Simulation summary

r2SCAN meta-GGA gives iron chromium oxide (Fe2Cr3O12) (P21/c) (temperature: 300) a share of the heat-carrying phonons' scattering that is by four-phonon collisions at 300 K by the Boltzmann equation in r2SCAN of 39.0 % and a free path beyond which half of the heat is carried at 300 K by the Boltzmann equation in r2SCAN of 2.4 nm. r2SCAN meta-GGA gives CeSbNTe2 (R-3m) an energy of formation of -0.89 eV/atom. r2SCAN meta-GGA gives neodymium molybdenum nitride (NdMoN3) (Pna21) (temperature: 300) a lattice thermal conductivity in its best direction at 300 K by the Boltzmann equation in r2SCAN of 5.93 W/(m K), a mean lattice thermal conductivity with one isotope of each element at 300 K by the Boltzmann equation in r2SCAN of 5.29 W/(m K), a share of the heat-carrying phonons' scattering that is by four-phonon collisions at 300 K by the Boltzmann equation in r2SCAN of 3.9 %, a free path beyond which half of the heat is carried at 300 K by the Boltzmann equation in r2SCAN of 58.7 nm, a lattice thermal conductivity along a at 300 K by the Boltzmann equation in r2SCAN of 4.05 W/(m K) and a lattice thermal conductivity along b at 300 K by the Boltzmann equation in r2SCAN of 5.93 W/(m K). r2SCAN+D4 gives intermetallic WMo6 (R-3m) an energy of formation of 0.00 eV/atom.